First-principles data

At the AFQMC on cohesion (against r²SCAN) level, β-GaAlO₃ shows an AFQMC correction to E_coh of 0.00 eV/atom.
At the AFQMC on cohesion (against r²SCAN) level, ZnBeWMoN₄ in R3m shows an AFQMC correction to E_coh of 0.19 eV/atom.
At the AFQMC on cohesion (against r²SCAN) level, chalcopyrite-type ZnSnP₂ shows an AFQMC correction to E_coh of 0.07 eV/atom.
At the AFQMC on cohesion (against r²SCAN+rVV10) level, RaTe₃ in P4̄2₁m shows an AFQMC correction to E_coh of -0.14 eV/atom.